Computed values

The etch step H(g) → H (on its neighbour O), with none of the surface's bonds parted, though O-Si is stretched to 2.3 Å (the first reaction of H• near the Si-O back bond of (*O)2(*S)SiF; S in place of one of the site's O neighbours) on hydroxylated α-cristobalite SiO$_2$(101) surface with a single-silanol density of 4.9 OH/nm² (1.63 nm^2 surface supercell) was studied in r²SCAN+rVV10, where its r(O-H) at the TS, bond formed equals 1.20 angstrom and its lower bound on the imaginary frequency of the first-order saddle point equals 1251 cm-1. Within r²SCAN with half a core hole, an O atom (of a hydroxyl; neighbours Ga at 1.87 Å (which has 4 O), Ga at 1.96 Å (6 O); H at 0.976 Å; 0.98 Å from the defect) at interstitial H (charge +1; as a hydroxyl; nearest metals Ga at 2.4 Å, Ga at 2.5 Å, In at 3.0 Å, Ga at 3.2 Å and Ga at 3.3 Å) in a-In-Ga-O (cation ratio In:Ga = 1:2) (broadened by 1 eV, energy scale aligned to the experimental peak of ZnO) (remark: such values missed their lab check; a learned potential made the glass; includes a lasting rearrangement of the glass) is found to have an O K-edge absorption onset at a cross section of 0.25 Mb of 534.88 eV, a centroid energy of the O K-edge absorption spectrum between 528 and 548 eV of 540.51 eV, an oxygen K-edge absorption peak energy (1st of 2 peaks) of 536.5 eV and an E$_{peak}$ (O K-edge XAS, 2nd of 2 peaks) of 539.3 eV. Within r²SCAN+rVV10, polar Pca2₁ Hf$_{0.5}$Zr$_{0.5}$O$_2$ with anion-site C at 3.12% and charge-compensating O vacancies at 3.12% of the O sites (σ = 0, single SQS configuration, Hf$_{16}$Zr$_{16}$C$_2$O$_{60}$) is found to have a mean Hf charge state from Bader partitioning, positive for electron loss of 2.69 e, a mean Zr charge state from Bader partitioning, positive for electron loss of 2.65 e, a mean C charge state from Bader partitioning, positive for electron loss of -1.97 e and a mean O charge state from Bader partitioning, positive for electron loss of -1.36 e. Within r²SCAN+rVV10, Cd/1H-MoTe$_2$ free-standing monolayer with one Te2 double vacancy, both Te atoms of a column removed (one Cd atom) (remark: this method missed its lab check; at its deepest site the atom has taken the place of one Mo, which it pushed off) is found to have an E$_b$ at the lowest-energy site, relative to the free atom (positive = bound) of 0.83 eV, a relative energy of the deepest site (zero: Cd atom in its bulk) of 0.50 eV and a relative energy of the deepest site (zero: adatom on pristine sheet) of -0.58 eV. A Zn$_{\mathrm{Ti}}$ center in rutile TiO$_2$ (charge -1, spin 1/2, about Cs symmetry, nucleus: Ti with 6 O at 1.83 to 2.09 Å, 2.09 Å from the atom with the most spin) was studied in r²SCAN on HSE06 geometries (remark: this charge is never the stable one), where its quadrupole coupling constant eQV_zz/h for titanium-47 equals -18.9 MHz and its ∫(ρ↑ − ρ↓) dV over the atom's Voronoi cell equals -0.021 electrons. Within RPBE ΔSCF on r²SCAN+rVV10 geometries, an In atom (in C2H6In; bonded to 2 C, and to 2 Co of the surface) of the adsorbed product of the step InMe3 → InMe2* + Me* on bare Co(0001) (coverage 1.19 per nm²) (remark: not checked against measurements; the product may have lower forms) is found to have a work-function-corrected In 3d5/2 core-level shift relative to In bonded to 3 C in gaseous InMe3 (adsorbate-free surface Φ added) of -2.01 eV. The band of the O-H stretch of OH bonded to three Y (one mode per cell) at the reacting site after the step O-H* + MoO2Cl2 → O-MoO2Cl* + HCl on hydroxylated bixbyite-type Y$_2$O$_3$(111) (3.1 bridging OH nm⁻²) (supercell cross-section 1.9 nm²) was studied in PBEsol (remark: not checked against measurements; the product may have lower forms; rough, from few k-points), where its per-cell infrared absorption intensity summed over x and y in the surface plane equals 16 km/mol. Within harmonic transition-state theory on rev-vdW-DF2, the reaction Ta(N(CH3)2)5(NH2)* → Ta(HN(CH3)2)(N(CH3)2)4(NH)* on N-terminated ε-TaN(10-11) (remark: this method missed its lab check on barriers; only an estimate, as no saddle converged; further bonds break past the saddle) is found to have a log10 of the forward rate coefficient in s⁻¹ at 200 °C of -1.8, a log10 of the forward rate coefficient in s⁻¹ at 300 °C of 0.6, a log10 of the forward rate coefficient in s⁻¹ at 400 °C of 2.3 and a 300 °C reverse rate constant, log10(k/s⁻¹) of -0.8. a short-circuited TiN(111)/HfO$_2$(001)/TiN(111) capacitor with a polar Pca2_1 film and Ti-terminated electrodes (8 cation planes thick, rock-salt TiN strained to fit the film, abrupt single-domain model, polarization counted from cubic fluorite, with 1 O added for each outermost cation at its top interface, polarized toward the top interface) was studied in r²SCAN+rVV10 (remark: not checked against measurements; includes any change in the interface's reconstruction), where its oxidation energy of the stoichiometric interface (relative to O$_2$ at 0 K, uncorrected) equals -5.57 eV per O added. Within BEEF-vdW on rescaled rev-vdW-DF2 geometries, Si-terminated C49-TiSi$_2$(021) with one Ti atom 1.0 Å below the surface replaced by S (a < c < b setting, S displaced off-site) (remark: the same calculation in rev-vdW-DF2 missed its lab check on pure metals; the real surface would probably be partly covered by its own adatoms; metastable, as the impurity lies lower away from the site) is found to have a S-for-Ti substitutional energy with μ(S) = E(H$_2$S, gas) − E(H$_2$, gas) and μ(Ti) = E(solid Ti) per atom of 1.97 eV. Pd on N's site in Nb2N in P-31m (the lowest of the inequivalent sites) was studied in r2SCAN, where its net Bader charge of palladium equals -1.42 e, its μ(Pd) equals 0 μB, its Ω$_{rel}$ equals 18.0 Å³, its minimum Pd-Nb distance equals 2.34 angstrom and its minimum Pd-N distance equals 2.94 angstrom. Within ωB97X-D3(BJ), the gas-phase protolysis TaH2(NH2)Cp2 + NH3 → TaH(NH2)2Cp2 + H2 is found to have a new Ta–N bond length in the first product of 2.05 angstrom, a Mayer bond order of the new Ta-N bond in the first product of 1.23, a q$_{Hirshfeld}$(Ta) in product 1 of 0.50 e, a length of the new H-H bond in the second product of 0.76 angstrom and a second-product Mayer bond order for the new H-H bond of 1.00.